First-principles data

Formula, Space group, System, Method, Cubic forces at classical thermal displacements percent of harmonic, Four phonon percent of heat carrying phonons scattering, Tunnelling percent of conductivity
Na4TiO4, P-1, at 600 K, r²SCAN, 26, 15, 34
PrKS2, "R-3m, rhombohedral", evaluated at temperature T = 300 K, r2SCAN+rVV10, 21, 8, 2
Pd3Rb2S4, "Fddd, orthorhombic", evaluated at temperature T = 300 K, r²SCAN, 21, 18, 6
CrScO3, "Pnma, orthorhombic", evaluated at temperature T = 300 K, r2SCAN+U, 14, 16, 11
Au2BaSiSe3S, "P1, triclinic", evaluated at temperature T = 600 K, r2SCAN+rVV10, 28, 24, 21
GaSnON, Pca21, at 600 K, r2SCAN+rVV10, 22, 7, 1
NbRhSn, F-43m, at 300 K, r²SCAN, 13, 4, 0.00
MnYTeO6, "C2/c, monoclinic", evaluated at temperature T = 300 K, r2SCAN+U, 14, 3, 5